First-principles data

Q: What does r2SCAN meta-GGA give for selenium-site chlorine in Cu2 Li1 Se4 Ta1 in No. 111 (substituted fraction x = 1/16)?
A: The net magnetic moment of the simulation cell (spin only) is 1 μ_B and the maximum spin magnetic moment on a single atom is 0.506 μ_B.

Task: estimate the rev-vdW-DF2 result for a neutral interstitial lithium atom in Br6 Hf1 V1 in No. 162 (24-site supercell).
Answer: net magnetic moment of the simulation cell (spin only) 8 μ_B and maximum spin magnetic moment on a single atom 2.342 μ_B

Task: estimate the vdW-DF2 result for sulfur-site chlorine (next to 3 Ti) in Hf2 S4 Se2 Ti1 in No. 164 (doped with 25% chlorine) (remark: doubtful).
Answer: net magnetic moment of the simulation cell (spin only) 0.000 μ_B and maximum spin magnetic moment on a single atom 0.000 μ_B

Q: What does MS-PBEl give for oxygen-site phosphorus (next to 2 Cd and 2 Sn) in Cd2 Mg1 O6 Sn3 in No. 1 (substituted fraction x = 1/12)?
A: The net magnetic moment of the simulation cell (spin only) is 0.999 μ_B and the maximum spin magnetic moment on a single atom is 0.208 μ_B.

Task: estimate the DFT (PBEsol) result for a neutral iron monovacancy in Cl4 Cs1 Fe1 in No. 62 (24-site supercell).
Answer: net magnetic moment of the simulation cell (spin only) 16 μ_B and maximum spin magnetic moment on a single atom 3.677 μ_B

Q: What does r2SCAN meta-GGA give for tantalum-site hafnium in γ-Ba₄Ta₂O₉ in No. 176 (substituted fraction x = 1/4)?
A: The net magnetic moment of the simulation cell (spin only) is 1 μ_B and the maximum spin magnetic moment on a single atom is 0.189 μ_B.

Task: estimate the vdW-DF result for hafnium-site manganese in scheelite HfGeO₄ (substituted fraction x = 1/4).
Answer: net magnetic moment of the simulation cell (spin only) 3 μ_B and maximum spin magnetic moment on a single atom 2.856 μ_B

Task: estimate the DFT (PBEsol) result for Fe substituting for Al in monoclinic AlNbO4 in C2/m (25% Fe).
Answer: net magnetic moment of the simulation cell (spin only) 5 μ_B and maximum spin magnetic moment on a single atom 3.805 μ_B

Task: estimate the r2SCAN+D3(BJ) result for a neutral tantalum monovacancy in Br1 Cl2 O1 Ta1 in No. 12 (30-site supercell).
Answer: net magnetic moment of the simulation cell (spin only) 1 μ_B and maximum spin magnetic moment on a single atom 0.186 μ_B

Task: estimate the DFT (PBEsol) result for tungsten-site niobium in O6 W1 Y2 in No. 136 (substituted fraction x = 1/4) (remark: doubtful).
Answer: net magnetic moment of the simulation cell (spin only) 0.182 μ_B and maximum spin magnetic moment on a single atom 0.037 μ_B

Q: What does PBEsol+U give for Ga substituting for Co in CdCo2F6 in P-31m (1 in 6) (remark: doubtful: the moment doesn't fit the electron count, so bands are partly filled on this k-mesh)?
A: The net magnetic moment of the simulation cell (spin only) is 15.04 μ_B and the maximum spin magnetic moment on a single atom is 2.836 μ_B.

Task: estimate the r2SCAN meta-GGA result for tin-site beryllium in ilmenite CdSnO₃ (substituted fraction x = 1/8).
Answer: net magnetic moment of the simulation cell (spin only) 2 μ_B and maximum spin magnetic moment on a single atom 0.540 μ_B

Task: estimate the DFT (PBEsol) result for oxygen-site phosphorus (site 2 of 4) in O4 Sc1 Ta1 in No. 31 (substituted fraction x = 1/16).
Answer: net magnetic moment of the simulation cell (spin only) 1 μ_B and maximum spin magnetic moment on a single atom 0.471 μ_B

Q: What does r2SCAN+D3(BJ) give for strontium-site potassium in ordered Sr₀.₂₅Ca₀.₇₅O in No. 221 (substituted fraction x = 1/4)?
A: The net magnetic moment of the simulation cell (spin only) is 1 μ_B and the maximum spin magnetic moment on a single atom is 0.149 μ_B.

Task: estimate the r2SCAN meta-GGA result for a neutral In vacancy in a sheet of InGa3Se4 (32-atom cell).
Answer: net magnetic moment of the simulation cell (spin only) 1 μ_B and maximum spin magnetic moment on a single atom 0.200 μ_B

Task: estimate the HSE06 hybrid DFT result for a neutral Ga vacancy (site 2 of 2) in GaBP2 in P3m1 (32-atom cell) (remark: doubtful).
Answer: net magnetic moment of the simulation cell (spin only) 0.500 μ_B and maximum spin magnetic moment on a single atom 0.082 μ_B

Task: estimate the vdW-DF result for lithium-site nickel in Ca1 Li1 Sb1 in No. 62 (substituted fraction x = 1/8) (remark: doubtful: the moment doesn't fit the electron count, so bands are partly filled on this k-mesh).
Answer: net magnetic moment of the simulation cell (spin only) 0.778 μ_B and maximum spin magnetic moment on a single atom 0.480 μ_B

Q: What does HSE12 give for gallium-site tin (next to 8 Ga and 4 Mn) in Ga3 Mn2 in No. 83 (substituted fraction x = 1/18) (remark: doubtful)?
A: The net magnetic moment of the simulation cell (spin only) is 45.95 μ_B.

Q: What does DFT (PBEsol) give for P substituting for O (site 3 of 4) in Ba2ZnO3 in C2/c (1 in 12)?
A: The net magnetic moment of the simulation cell (spin only) is 1.003 μ_B and the maximum spin magnetic moment on a single atom is 0.316 μ_B.

Q: What does r2SCAN meta-GGA give for tungsten-site silver in tetragonal BaWO₄ (substituted fraction x = 1/8)?
A: The net magnetic moment of the simulation cell (spin only) is 3 μ_B and the maximum spin magnetic moment on a single atom is 0.616 μ_B.

Q: What does SOGGA give for oxygen-site nitrogen (6-fold site) in antiferrodistortive SrTiO₃ (substituted fraction x = 1/24)?
A: The net magnetic moment of the simulation cell (spin only) is 1.001 μ_B and the maximum spin magnetic moment on a single atom is 0.372 μ_B.

Task: estimate the EV93 result for Au substituting for Pd in ScPdNi2 in P4/mmm (1 in 8) (remark: doubtful).
Answer: net magnetic moment of the simulation cell (spin only) 3.295 μ_B

Task: estimate the DFT (PBEsol) result for a neutral bromine monovacancy in Au1 Br4 Cl2 Cs2 Cu1 in No. 139 (30-site supercell).
Answer: net magnetic moment of the simulation cell (spin only) 1 μ_B and maximum spin magnetic moment on a single atom 0.325 μ_B

Q: What does DFT (PBEsol) give for indium-site lead (site 3 of 3) in Al1 In6 P1 Sb6 in No. 1 (substituted fraction x = 1/12) (remark: doubtful)?
A: The net magnetic moment of the simulation cell (spin only) is 0.419 μ_B and the maximum spin magnetic moment on a single atom is 0.032 μ_B.

Q: What does B1WC give for molybdenum-site lithium in 2H-MoSe₂ in No. 194 (substituted fraction x = 1/8) (remark: doubtful: the moment doesn't fit the electron count, so bands are partly filled on this k-mesh)?
A: The net magnetic moment of the simulation cell (spin only) is 2.5 μ_B and the maximum spin magnetic moment on a single atom is 0.424 μ_B.

Task: estimate the r2SCAN+rVV10 result for a neutral potassium monovacancy in Cr2 K2 O8 Sr1 in No. 166 (26-site supercell).
Answer: net magnetic moment of the simulation cell (spin only) 0.994 μ_B and maximum spin magnetic moment on a single atom 0.220 μ_B

Q: What does DFT (PBEsol) give for a neutral H vacancy in H2MnSeO5 in C2/c (36-atom cell) (remark: not the ground state)?
A: The net magnetic moment of the simulation cell (spin only) is 19 μ_B and the maximum spin magnetic moment on a single atom is 4.175 μ_B.

Task: estimate the HISS result for a neutral vanadium-on-hafnium antisite defect in Hf2 Se10 Ti1 V2 in No. 164 (45-site supercell).
Answer: net magnetic moment of the simulation cell (spin only) 10.03 μ_B and maximum spin magnetic moment on a single atom 1.929 μ_B

Q: What does HSE12 give for a neutral selenium monovacancy in a sheet of Cl1 Sc1 Se1 (36-site supercell) (remark: doubtful)?
A: The net magnetic moment of the simulation cell (spin only) is 2 μ_B.

Task: estimate the DFT (PBEsol) result for a neutral Ba interstitial in BaVSnF6 in P1 (27-atom cell).
Answer: net magnetic moment of the simulation cell (spin only) 7 μ_B and maximum spin magnetic moment on a single atom 2.024 μ_B

Q: What does TASK give for tellurium-site bismuth (site 1 of 2) in Cs1 La1 Te2 in No. 160 (substituted fraction x = 1/14)?
A: The net magnetic moment of the simulation cell (spin only) is 0.981 μ_B and the maximum spin magnetic moment on a single atom is 0.371 μ_B.

Task: estimate the r2SCAN+D3(BJ) result for zinc-site copper in ordered Mg₀.₅Zn₀.₅O in No. 129 (substituted fraction x = 1/8).
Answer: net magnetic moment of the simulation cell (spin only) 1 μ_B and maximum spin magnetic moment on a single atom 0.669 μ_B